Calculated properties

Crystal  Space group  Case  Method  Remark  Result  measured
CoPtBr<sub>4</sub>  -  2D form  HSE06  -  magnetization M 0.83 μB per atom  -
LiZnB<sub>2</sub>  P-6m2, No. 187  under 2 GPa  PBE  -  ΔV/V<sub>0</sub> -1.974 %  -
lithium metaarsenite  R-3m, No. 166  lattice fixed to that of LiSbO<sub>2</sub>  HSE06@PBE  -  theoretical minimum direct band gap 2.604 eV  -
W<sub>4</sub>MoN<sub>5</sub>  P-6m2, No. 187  +1% uniaxial deformation along [0001]  r2SCAN  -  DOS within ~0.2 eV of E<sub>F</sub> 0.513 states/eV per atom; elastic strain energy 1.734 meV per atom; uniaxial stress (+ tensile, − compressive) 5.958 GPa  -
TiRuO<sub>3</sub>  R3c, No. 161  -1% biaxial strain parallel to (0001)  MACE-MPA-0 (machine-learned potential)  -  mean atomic volume 10.4 Å3/atom  -
Ge2SnTiO6  Pmm2  -  r2SCAN  doubtful: it includes the strain energy of another functional's geometry  E<sub>form</sub> -1.80 eV/atom  -
calcium hydride chloride  P4/nmm, No. 129  lattice fixed to that of SrHCl  RPBE  -  wavenumber of the lowest-lying optical phonon at the Brillouin zone centre (negative if imaginary) 25.44 1/cm; ⟨ε<sub>∞</sub>⟩ 3.350; zero-frequency electronic refractive index (directional average) 1.830; optical birefringence (extraordinary minus ordinary) -0.059  -
Ca<sub>2</sub>BiTaO<sub>6</sub>  I4/m, No. 87  -  LDA  -  theoretical minimum direct band gap 2.406 eV  -
GaIn<sub>3</sub>O<sub>6</sub>  R-3, No. 148  -  SevenNet-l3i5 (machine-learned potential)  -  mean atomic volume 13.0 Å3/atom  -
zinc metasilicate  R32, No. 155  +3% uniaxial deformation along [11-20]  HSE06@PBE  -  theoretical energy band gap 5.06 eV  -
LiInAuSn  F-43m  -  r2SCAN  -  mean atomic volume 20.4 Å3/atom  -
tin(II) fluoride  P4<sub>1</sub>2<sub>1</sub>2, No. 92  -  PBE  -  wavenumber of the lowest-lying optical phonon at the Brillouin zone centre (negative if imaginary) 31.30 1/cm  -
titanium monosilicide  Fm-3m, No. 225  -  r2SCAN  without LO-TO splitting  highest-frequency Γ mode without LO–TO splitting 401 1/cm  -
cadmium selenide  P6<sub>3</sub>mc, No. 186  lattice fixed to that of CdS  PBEsol  -  theoretical minimum direct band gap 0.809 eV  unstrained CdSe (P63mc): band gap 1.74 eV (300 K)
PbGeSiO<sub>6</sub>  P2, No. 3  -  r2SCAN  -  theoretical energy band gap 2.11 eV  -
RuBiFe<sub>2</sub>O<sub>6</sub>  R3, No. 146  under 3 GPa  PBE  -  DOS within ~0.2 eV of E<sub>F</sub> 0.549 states/eV per atom; degree of spin polarisation around E<sub>F</sub> -87.09 %; largest on-site spin moment 3.613 μB  -
Fe2PtNi  P2/m  +1.5% biaxial strain in the (001) plane, other dimensions held  PET-OMat-S (machine-learned potential)  -  elastic strain energy 7.129 meV per atom; average in-plane stress (tensile positive) 5.804 GPa  -
MoCoNiSi<sub>3</sub>  R3m, No. 160  +0.8% biaxial strain parallel to (0001)  PET-OMAD-S (machine-learned potential)  -  mean atomic volume 13.4 Å3/atom  -
wurtzite MgTe  P63mc  +2.4% uniaxial strain along [0001]  GW (G₀W₀@PBEsol)  -  theoretical energy band gap 3.38 eV  unstrained MgTe (β, wurtzite, P63mc): band gap 3.49 eV (direct)
Al<sub>3</sub>B<sub>5</sub>As<sub>8</sub>  P3m1, No. 156  -  PBE+D4  -  DOS within ~0.4 eV of E<sub>F</sub> 0.308 states/eV per atom  -
B2NP  P-6m2  -  rev-vdW-DF2  -  Voigt–Reuss–Hill shear modulus 45.42 GPa; Hill-averaged Young's modulus 117.2 GPa; single-crystal elastic constant C11 440.2 GPa; single-crystal elastic constant C12 228.8 GPa; single-crystal elastic constant C13 3.14 GPa  -
ilmenite-type magnesium metastannate  -  -  PW91  -  mean atomic volume 11.7 Å3/atom  -
LuTiSO<sub>6</sub>  P312, No. 149  -  MACE-MPA-0 (machine-learned potential)  without LO-TO splitting  highest-frequency Γ mode without LO–TO splitting 674 1/cm  -
Ba<sub>2</sub>CuWO<sub>6</sub>  Fm-3m, No. 225  applied [110]–[001] shear of +1.2%  LDA  -  magnetization M 0.00 μB per atom  -